Computed values

When a shorted capacitor of polar (Pca21) Hf0.5Zr0.5O2 (001) on Ti-ended TiN(111) and under RuAl(110) (8 cation planes thick, ordered alloy, rock-salt TiN and CsCl-type RuAl strained to fit the film, abrupt single-domain model, polarization counted from cubic fluorite, polarized toward the top interface) is calculated with LDA on r2SCAN+rVV10 geometries (remark: not checked against measurements), the E_⊥ in the film (normal to the film plane, negative if opposing P) is 4.2 MV/cm.

When Sc dissolved in cubic TiN (Fm-3m, #225) (rich limits set by the pure elements or spontaneous vacancies, ignoring other compounds) is calculated with optB86b-vdW on r2SCAN geometries (remark: the same calculation in r2SCAN missed its lab check), the activation energy for Ti-vacancy-mediated diffusion at equilibrium under Ti-rich conditions, referenced to the most stable site is 6.37 eV and the activation energy for Ti-vacancy-mediated diffusion at equilibrium under N-rich conditions, referenced to the most stable site is 3.86 eV.

We ran r²SCAN on a potassium substitutional on rhodium (K_Rh) in cubic RhAl (Pm-3m, #221) (rich limits set by the pure elements or spontaneous vacancies, ignoring other compounds) (remark: not checked against measurements; may not be converged with the cell's size) and found that its solution energy of K under Rh-rich conditions, relative to bulk K is 7.12 eV and its solution energy of K under Al-rich conditions, relative to bulk K is 5.33 eV.

When the hydroxylated, reconstructed SrO-terminated (001) surface of tetragonal SrTiO3, with OH bridging two Sr and lattice OH, after replacing 6.6 OH per nm² by F (1.21 nm² cell) is calculated with HSE06//r2SCAN+rVV10, the E_v of the slab's upper half relative to E_vac is -7.13 eV and the E_LUMO − E_vac for the upper half of the slab is -3.37 eV.